First-principles data

- Fr5Br2I3 (space group C2/m): DFT (PBEsol) electron effective mass m* 0.31 mₑ
- YAgS2 (space group P3m1, no. 156): vdW-DF3-opt1 electron effective mass m* 0.29 mₑ
- Cs2CuBrCl6 (space group I4/mmm, no. 139): DFT (PBEsol) electron effective mass m* 0.27 mₑ
- BaBi2F12 (space group P-1, no. 2): HISS electron effective mass m* 0.97 mₑ
- Cd2SiGeO6 (space group R3, no. 146): r2SCAN meta-GGA electron effective mass m* 0.26 mₑ
- MgCd2Cl6 (space group C2/m), sheet, 3 layers: DFT-LDA electron effective mass m* 0.85 mₑ
- Hf2SnS4Se2 (space group Cm), sheet, 2 layers: rev-vdW-DF2 electron effective mass m* 0.51 mₑ
- GaTaO4 (space group I41md, no. 109): DFT (PBEsol) electron effective mass m* 0.83 mₑ
- SnGe2SiTe5S3 (space group P1, no. 1): SCAN+rVV10 electron effective mass m* 0.55 mₑ
- MgZn2SSe2 (space group I-4m2, no. 119): HSE06 hybrid DFT electron effective mass m* 0.18 mₑ
- Ga4AlSb5 (space group I-4, no. 82): HSE06 hybrid DFT electron effective mass m* 0.05 mₑ
- K2CdGeO4 (space group I-4, no. 82): r²SCAN+D3(BJ)-ATM electron effective mass m* 0.41 mₑ
- Ca3HfSn2N6 (space group C2/m, no. 12): DFT (PBEsol) electron effective mass m* 0.23 mₑ
- Bi4Sb2Se4S2Te3 (space group P-1, no. 2): r2SCAN meta-GGA electron effective mass m* 0.16 mₑ
- SrSb2O6 (space group C2/m, no. 12): WC electron effective mass m* 0.40 mₑ
- Ga2SiTe (space group I-42d): DFT-LDA electron effective mass m* 0.15 mₑ
- CsAsH (space group C2/m): HSE06 hybrid DFT electron effective mass m* 0.44 mₑ
- Ca4BiAsO (space group Cmcm): DFT (PBEsol) electron effective mass m* 0.23 mₑ
- SnAu2F8 (space group P-1, no. 2), nanosheet, 2 layers: rVV10 electron effective mass m* 2.99 mₑ
- Ba2SnSiS6 (space group C2, no. 5): WC electron effective mass m* 0.60 mₑ
- Mg2CdHg2Te5 (space group C222, no. 21): mTASK electron effective mass m* 0.15 mₑ
- Sb6SeTe8 (space group C2/m, no. 12): r²SCAN+D3(BJ) (remark: doubtful: the gap is so narrow that the bands may be inverted) electron effective mass m* 0.10 mₑ
- CaZnSi2N4 (space group I-4, no. 82): N12 electron effective mass m* 0.38 mₑ
- Li2ThBr6 (space group P-31m, no. 162): rVV10 (remark: doubtful) electron effective mass m* 6.29 mₑ